Computed values

According to r²SCAN+rVV10, an N atom (in H3N2; bonded to 2 H and N, and to W of the surface) of the adsorbed product of the step N2H4 → NHNH2* + H* (N2H4 dissociates at a bond to H) on bare W(110) (coverage 0.88 per nm²) (remark: the product may have lower forms) has an internuclear distance of the nitrogen-hydrogen bond of 1.02 angstrom, a length of the N–N bond of 1.46 angstrom, a N–W(surf) bond length of 2.26 angstrom and a z coordinate relative to the highest non-hydrogen atom of the slab without adsorbate of 2.1 angstrom.